First-principles data

With RPBE, we obtain for Ru substituting for Si at the coincidence interface of tetragonal MoSi2(110) with Ti-terminated TiN(111) (one solute atom per 0.71 nm², matched at 4:9 surface cells, rotated by 0.1°, TiN strained by 0.9% and 0.6%) (remark: the same calculation in r2SCAN missed its lab check; an idealized interface, with no sites tried inside the TiN; the conductor would break within itself first) a change in ideal work of separation per segregant atom, Rice-Wang thermodynamic model, segregant on the MoSi2 fracture surface (negative if embrittling) of -0.71 eV. With RPBE, we obtain for Mg impurity at the Σ9 (221)[1-10] symmetric tilt grain boundary in face-centered cubic Rh (1 solute atom per 0.87 nm²) (remark: only its sign in r2SCAN was checked against measurements) a Δ(2γ_int) per solute atom in the Rice-Wang model, solute at its most stable site on either fracture surface (negative = embrittling) of -0.66 eV. With r2SCAN, we obtain for Ge at the Σ19 (116)[1-10] symmetric tilt grain boundary in bcc Mo (one solute atom per 0.61 nm²) (remark: only its sign was checked against measurements) a Δ(2γ_int) per solute atom in the Rice-Wang model, solute at its most stable site on either fracture surface (negative = embrittling) of -0.89 eV and a segregation-induced change in ideal work of fracture per unit area, solute at its most stable site on either fracture surface of -0.23 J/m^2. With RPBE, we obtain for the Mn-for-Ru substitution at the coincidence-type interphase boundary between (110)-oriented RuAl and (0001)-oriented Ti (interfacial solute density of one atom per 1.26 nm², 10:18 surface cells in coincidence at 5.3°, titanium layer strained by -2.2% and -4.2%) (remark: the same calculation in r2SCAN missed its lab check; an idealized interface, with no sites tried inside the Ti; the conductor would break within itself first) a change in ideal work of separation per segregant atom, Rice-Wang thermodynamic model, segregant on the RuAl fracture surface (negative if embrittling) of -0.49 eV. Calculations on interstitial O at the metastable form of the coincidence interface of tetragonal MoSi2(110) with O-terminated α-quartz SiO2(0001) (1 solute per 1.59 nm², 9:7 surface unit cell match, twist angle 19°, SiO2 strain 4.4% and 4%) with r2SCAN (remark: this method missed its lab check; an idealized interface, with no sites tried inside the SiO2; the partner has distorted; the clean interface may be only metastable; the host has moments that may be an artifact; on the faces it's nearly two separate defects; the conductor would break within itself first; the fracture surfaces are metastable; the bare oxygen-rich face may have a lower form) yield a change in ideal work of separation per segregant atom, Rice-Wang thermodynamic model, segregant on the MoSi2 fracture surface (negative if embrittling) of 0.43 eV and a change in interfacial work of separation ΔW_sep per area, solute on the MoSi2 side after fracture of 0.04 J/m^2. With PBEsol, we obtain for carbon at the coincidence-lattice interface between the (001) faces of W and TiN (1 solute per 0.80 nm², 8:9 surface unit cell match, twist angle 45°, TiN strain -0.2% and -0.2%) (remark: the same calculation in r2SCAN missed its lab check; an idealized interface, with no sites tried inside the TiN) a free-surface minus interface segregation energy per solute atom (Rice-Wang, negative = embrittling), with the solute on the W fracture surface of -1.09 eV. With PBEsol, we obtain for S solute atom at a CSL interface of Cu(111) and W(110) (interfacial solute density of one atom per 1.11 nm², 10:8 surface cells in coincidence at 5.3°, tungsten layer strained by -0.3% and -2.3%) (remark: the same calculation in r2SCAN missed its lab check; an idealized interface, with no sites tried inside the W; the conductor would break within itself first) a free-surface minus interface segregation energy per solute atom (Rice-Wang, negative = embrittling), with the solute on the Cu fracture surface of -1.39 eV. Calculations on N at the coincidence interface of Cu(111) with O-terminated α-quartz SiO2(0001) (one solute atom per 0.66 nm², matched at 4:1 surface cells, rotated by 0°, SiO2 strained by 2.8% and 2.8%) with PBEsol (remark: the same calculation in r2SCAN missed its lab check; an idealized interface, with no sites tried inside the SiO2; the fracture surfaces are metastable; the conductor would break within itself first; the bare oxygen-rich face may have a lower form) yield a free-surface minus interface segregation energy per solute atom (Rice-Wang, negative = embrittling), with the solute on the Cu fracture surface of -0.86 eV. Calculations on Zr in hcp Ru at the symmetric tilt grain boundary with boundary plane (11-22) and rotation axis [1-100] (1 solute atom per 0.95 nm²) with r2SCAN (remark: only its sign was checked against measurements; the host has moments that may be an artifact) yield a Δ(2γ_int) per solute atom in the Rice-Wang model, solute at its most stable site on either fracture surface (negative = embrittling) of -0.99 eV and a segregation-induced change in ideal work of fracture per unit area, solute at its most stable site on either fracture surface of -0.17 J/m^2. Calculations on interfacial F in the Ru(0001)/β-Si3N4(0001) coincidence-lattice supercell (1 solute per 1.58 nm², 25:3 surface unit cell match, twist angle 30°, Si3N4 strain 2.6% and 2.6%) with PBEsol (remark: the same calculation in r2SCAN missed its lab check; an idealized interface, with no sites tried inside the Si3N4; the fracture surfaces are metastable; includes a transfer of charge that parted faces wouldn't have) yield a change in ideal work of separation per segregant atom, Rice-Wang thermodynamic model, segregant on the Si3N4 fracture surface (negative if embrittling) of -2.62 eV. Calculations on interstitial N at the metastable form of the coincidence interface of NiAl(110) with N-terminated wurtzite AlN(000-1) (one solute atom per 0.93 nm², matched at 8:11 surface cells, rotated by 12.4°, AlN strained by 3.7% and -2.7%) with PBEsol (remark: the same calculation in r2SCAN missed its lab check; an idealized interface, with no sites tried inside the AlN; the clean interface may be only metastable; may depend strongly on the coverage; the conductor would break within itself first; the fracture surfaces are metastable; includes a transfer of charge that parted faces wouldn't have) yield a change in ideal work of separation per segregant atom, Rice-Wang thermodynamic model, segregant on the AlN fracture surface (negative if embrittling) of -0.62 eV. Calculations on Hf at the coincidence interface of Ru(0001) with Ti-terminated TiN(111) (one solute atom per 1.01 nm², matched at 16:13 surface cells, rotated by 13.9°, TiN strained by 0.3% and 0.3%) with r2SCAN (remark: this method missed its lab check; an idealized interface, with no sites tried inside the TiN; the conductor would break within itself first) yield a free-surface minus interface segregation energy per solute atom (Rice-Wang, negative = embrittling), with the solute on the Ru fracture surface of -0.99 eV and a segregation-induced change in ideal work of fracture per unit area, solute ending up on the Ru fracture surface of -0.16 J/m^2. Calculations on Zn at the Rh(111)/3C-SiC(111) coincidence interface with Si-terminated SiC (1 solute per 0.75 nm², 4:3 surface unit cell match, twist angle 30°, SiC strain 0.7% and 0.7%) with PBEsol (remark: the same calculation in r2SCAN missed its lab check; an idealized interface, with no sites tried inside the SiC; the conductor would break within itself first; includes a transfer of charge that parted faces wouldn't have) yield a change in ideal work of separation per segregant atom, Rice-Wang thermodynamic model, segregant on the SiC fracture surface (negative if embrittling) of -0.54 eV. With PBEsol, we obtain for Ta substituting for Si at the (112)[1-10] symmetric tilt grain boundary in C11b WSi2 (one solute atom per 0.82 nm²) (remark: not checked against measurements) a Rice-Wang change in cleavage work per impurity atom (negative when embrittling), impurity left in place on cleavage of 0.53 eV. With r2SCAN, we obtain for Cu substituting for Co at the coincidence interface of Si-terminated CoSi2(111) with N-terminated wurtzite AlN(000-1) (one solute atom per 1.10 nm², matched at 9:13 surface cells, rotated by 13.9°, AlN strained by 0.7% and 0.7%) (remark: this method missed its lab check; an idealized interface, with no sites tried inside the AlN; the conductor would break within itself first) a change in ideal work of separation per segregant atom, Rice-Wang thermodynamic model, segregant on the CoSi2 fracture surface (negative if embrittling) of 0.05 eV and a change in interfacial work of separation ΔW_sep per area, solute on the CoSi2 side after fracture of 0.01 J/m^2. With PBEsol, we obtain for Mo substituting for Si at the coincidence interface of Si-terminated CoSi2(111) with Ru(0001) (one solute atom per 0.86 nm², matched at 7:13 surface cells, rotated by 5.2°, Ru strained by 2% and 2%) (remark: the same calculation in r2SCAN missed its lab check; an idealized interface, with no sites tried inside the Ru; the conductor would break within itself first) a change in ideal work of separation per segregant atom, Rice-Wang thermodynamic model, segregant on the CoSi2 fracture surface (negative if embrittling) of -0.29 eV. Calculations on zinc at the coincidence-lattice interface of iridium (111) with the nitrogen-terminated (111) face of TiN (1 solute per 1.02 nm², 16:13 surface unit cell match, twist angle 13.9°, TiN strain 0.8% and 0.8%) with r2SCAN (remark: this method missed its lab check; an idealized interface, with no sites tried inside the TiN) yield a change in ideal work of separation per segregant atom, Rice-Wang thermodynamic model, segregant on the TiN fracture surface (negative if embrittling) of 0.64 eV and a change in interfacial work of separation ΔW_sep per area, solute on the TiN side after fracture of 0.10 J/m^2. Calculations on Pd substituting for Al at the (112)[1-10] symmetric tilt grain boundary in θ-CuAl2 (one solute atom per 0.83 nm²) with RPBE (remark: not checked against measurements; the fracture surfaces are metastable) yield a Δ(2γ_int) per solute atom in the Rice-Wang model, solute at its most stable site on either fracture surface (negative = embrittling) of -0.17 eV. With r2SCAN, we obtain for substitutional Co on Si sites at the Σ11 (113)[1-10] symmetric tilt grain boundary of fluorite-type NiSi2 (1 solute atom per 0.72 nm²) (remark: not checked against measurements; the cut leaves faces that lie above the crystal's plain ones) a Δ(2γ_int) per solute atom in the Rice-Wang model, solute at its most stable site on either fracture surface (negative = embrittling) of 0.71 eV, a segregation-induced change in ideal work of fracture per unit area, solute at its most stable site on either fracture surface of 0.16 J/m^2 and a surface segregation energy from a substitutional site in bulk NiSi2, solute at its most stable site on either fracture surface (negative if bound) of 0.34 eV. Calculations on Mn in place of Al at the Al3Sc(111)/2L graphene coincidence interface (one solute atom per 0.87 nm², matched at 3:16 surface cells, rotated by 30°, graphene strained by 1.8% and 1.8%) with RPBE+D4 (remark: the same calculation in r2SCAN missed its lab check; an idealized interface, with no sites tried inside the graphene) yield a change in ideal work of separation per segregant atom, Rice-Wang thermodynamic model, segregant on the Al3Sc fracture surface (negative if embrittling) of 0.03 eV. Calculations on Mn at the coincidence interface of Ir(111) with two sheets of graphene (one solute atom per 0.83 nm², matched at 13:16 surface cells, rotated by 13.9°, graphene strained by -0.5% and -0.5%) with RPBE+D4 (remark: the same calculation in r2SCAN missed its lab check; an idealized interface, with no sites tried inside the graphene; its dispersion energy is unsure; its electronic state is unsure) yield a free-surface minus interface segregation energy per solute atom (Rice-Wang, negative = embrittling), with the solute on the Ir fracture surface of 0.00 eV. With r2SCAN+rVV10, we obtain for titanium at the coincidence interface joining Cu(111) to a graphene bilayer (one solute atom per 0.66 nm², matched at 12:13 surface cells, rotated by 16.1°, graphene strained by -1.5% and -1.5%) (remark: the same calculation in r2SCAN missed its lab check; an idealized interface, with no sites tried inside the graphene) a free-surface minus interface segregation energy per solute atom (Rice-Wang, negative = embrittling), with the solute on the Cu fracture surface of 0.11 eV and a segregation-induced change in ideal work of fracture per unit area, solute ending up on the Cu fracture surface of 0.03 J/m^2. With r2SCAN, we obtain for P substituting for W at the coincidence interface of tetragonal WSi2(110) with Ta-terminated WC-type TaN(0001) (one solute atom per 0.71 nm², matched at 4:9 surface cells, rotated by 0.2°, TaN strained by 3.1% and 2.3%) (remark: this method missed its lab check; an idealized interface, with no sites tried inside the TaN; the host has moments that may be an artifact; the conductor would break within itself first) a change in ideal work of separation per segregant atom, Rice-Wang thermodynamic model, segregant on the TaN fracture surface (negative if embrittling) of -3.39 eV and a change in interfacial work of separation ΔW_sep per area, solute on the TaN side after fracture of -0.77 J/m^2. With PBEsol, we obtain for F at a Σ = 13 (510)[001] symmetric tilt GB in body-centred cubic W (1 solute atom per 0.77 nm²) (remark: only its sign in r2SCAN was checked against measurements; the fracture surfaces are metastable) a Rice-Wang change in cleavage work per impurity atom (negative when embrittling), impurity left in place on cleavage of -3.26 eV.